{"formula": "C13H13Cl3N2OPt", "sg": "P-1", "xc": "r²SCAN+rVV10", "closest H–C contact distance [Å]": 1.08, "closest C–O contact distance [Å]": 1.23, "closest N–C contact distance [Å]": 1.33, "closest N–Pt contact distance [Å]": 2.03, "closest Pt–Cl contact distance [Å]": 2.32}